- CF3C(O)CC(CF3)O* → CF2C(O)CC(CF3)O* + F* step on a η2-CuAl(001) slab with Al/Cu termination, Miller indices referred to axes b < c < a: optB88-vdW//rev-vdW-DF2 (remark: not checked against measurements) reaction energy (each species adsorbed separately) -2.02 eV